Computed values

compound & space group & system & functional & remark & result \\
\hline
reaction CCH$_2$CHCC* + O* → CCHCHCC* + OH* on the Ir(100) surface & - & - & rev-vdW-DF2 & - & C-H distance in the transition state (breaking bond) 1.24 Å; H-O distance in the transition state (forming bond) 1.44 Å; magnitude of the transition state's imaginary frequency (rigid slab) 818 cm-1; net Bader charge on the adsorbate in the transition state -1.19 e; zero-point correction to the forward barrier -0.12 eV \\
PtAl2 & Fm-3m & Ar trapped at a vacancy of Pt, Ar next to 8 Al, including the vacancy's formation, Ar taken from Ar gas, removed Pt referred to the pure element & r2SCAN+rVV10 on rescaled r2SCAN geometries & not checked against measurements & solution energy (without zero-point energy) 6.42 eV; solution energy (with zero-point energy from r2SCAN) 6.44 eV \\
the reaction Co(tmeda)(C2H5)Cl* → Co(tmeda)(C2H4)Cl* + H* on Co(0001) & - & tmeda: tetramethylethylenediamine & RPBE//rev-vdW-DF2 & this method puts whole depositions too far uphill; a bond is so stretched that an adsorbate may be little more than its pieces & reaction energy (each species adsorbed separately) 0.18 eV \\
transition state of the gas-phase ligand exchange MoCp2Cl2 + AlCl3 → MoCpCl3 + AlCpCl2 & - & elementary step 1/2, S = 1 spin surface & ωB97X-D3(BJ) & - & Al-C distance (bond that the reaction forms) 2.14 Å; Al-C Mayer bond order (bond that the reaction forms) 0.63 \\
cubic Dy$_2$O$_3$ & - & point defect Re$_{Dy}$, site 8a, first coordination shell 6 × O, average site–O distance 2.28 Å & DD-RSH-CAM & - & emission width at 300 K (electron capture at charge +2) 0.74 eV \\
HCOOH* → HCO* + OH* on CH$_2$CHCH$_2$-precovered Ru(0001) (2.9 CH$_2$CHCH$_2$/nm²) & - & in-plane cell area 1.02 nm² & harmonic transition-state theory on RPBE//rev-vdW-DF2 & any barrier to entering the layer is left out & log10 of the reaction probability per collision from the gas (300 °C, if the layer doesn't block it) -8.8 \\
1T-HfS$_2$ & - & point defect K$_{i}$ & HSE & a lower state may be missing; this method missed its lab check & highest stable charge 1 e; lowest stable charge 0.00 e \\
zinc-blende ZnS & F-43m & Ag on Zn's site, net spin 2 μB at charge +1 and 1 μB at charge 0 & r²SCAN & one charge would lose its carrier to a band; the carrier changes its orbital on the way; depends on the cell's size; such barriers missed their lab check, and real ones can be far lower & classical capture barrier from the configuration-coordinate curves (hole capture at charge 0) 0.04 eV; Marcus capture barrier (hole capture at charge 0) 0.04 eV \\